Computed values

Within HISS, MoInO4(010) surface in Cmmm (13.6 Å thin film) (remark: doubtful: the run may have ended in a false, metastable or unconverged electronic or spin state) is found to have a largest spin moment on one atom of 0.734 μB.
Within DFT-PBEsol, an iron substitutional on ruthenium in Ta3Ru in Fm-3m (1 of 8 replaced) is found to have a substitution energy of 0.9 eV.
Within optB86b-vdW, HfAs(001) surface in Cmcm (4.4 Å thin film) is found to have a work function of 4.3 eV.
The (11-20) surface of Be2Zn3Se5 in R3m (3.8 Å film) was studied in vdW-DF2 (remark: doubtful: it includes the strain energy of another functional's geometry), where its surface energy equals 0.2 J/m².
Cu4In in C2/c was studied in DFT-HSE06, where its density of states within about 0.4 eV of the Fermi level equals 0.232 states/eV per atom.
Within SCAN+rVV10, Tl2PbI4 in C2/m is found to have a calculated smallest direct gap of 2.368 eV.
The neutral gallium self-interstitial in In2Ga2AlN5 in Cm (30-atom simulation cell) was studied in DFT-r2SCAN, where its largest shift of a host atom equals 0.976 Å.
An indium substitutional on lead (site 1 of 6) in Pb6SSe2Te3 in P3m1 (1 of 18 replaced) was studied in DFT (LDA) (remark: doubtful: the moment doesn't fit the electron count, so bands are partly filled on this k-mesh), where its net spin moment of the cell equals 0.557 μB and its largest spin moment on one atom equals 0.115 μB.
Within DFT-PBEsol, NaCNS(010) surface in Pnma (10.0 Å thin film) is found to have an ionization potential of 5.8 eV.
Within DFT-r2SCAN, SrCuBiS3(010) surface in P21/m (5.9 Å thin film) is found to have a surface energy of 0.7 J/m².
Within PBEsol+DMFT, the (010) surface of MnFe3Co in Cm (3.9 Å film) is found to have a largest lasting moment of a d shell in the paramagnet of 3.375 μB and a largest instantaneous moment of a d shell of 3.569 μB.
BaPdSiGe2 in I4mm was studied in v2-sregTM, where its density of states within about 0.2 eV of the Fermi level equals 0.396 states/eV per atom.
Ba4SnF10(100) surface in I4/m (9.6 Å thin film) was studied in DFT-PBEsol, where its ionization potential equals 4.0 eV.
Within DFT (LDA), MnIr3 in Pm-3m is found to have a net magnetic moment of 0.5 μB per atom.
A gold substitutional on thallium in YPdTl in P31m (1 of 9 replaced) was studied in DFT-HSE06, where its density of states within about 0.4 eV of the Fermi level equals 0.511 states/eV per atom.
Within r2SCAN+SOC, a gallium substitutional on indium (next to 3 Pd, 2 Pt and 6 Ti) in Ti2PtPdIn2 in P-6m2 (1 of 12 replaced) (remark: doubtful: it includes the strain energy of another functional's geometry) is found to have a substitution energy of -0.4 eV.